First-principles data

At the MACE-MPA-0 (machine-learned potential) level, monoclinic Zn₂InAl₃O₈ [Cm, #8] shows a G_Hill of 70.88 GPa, an E_Hill of 187.6 GPa, a highest Γ-point phonon frequency of the simulation cell of 668.9 cm^-1, a ν_VRH of 0.324, a longitudinal wave speed cL in a polycrystal of 7.381 km s⁻¹ and a speed of sound (shear waves, polycrystal) of 3.770 km s⁻¹.